Calculated properties

| Formula | Space group | Theory | Interband ε2 (0.5 eV) | Interband ε2 (0.75 eV) | Interband ε2 (1 eV) | Interband ε2 (1.25 eV) | Interband ε2 (1.5 eV) | Interband ε2 (2 eV) |
|---|---|---|---|---|---|---|---|---|
| o-MAX AlC2Mo2Ti | - | r²SCAN | 56 | 27 | 26 | 32 | 21 | 17 |
| Sc2Rh4Ga3 | C2/m | r²SCAN | 35 | 35 | 34 | 31 | 26 | 18 |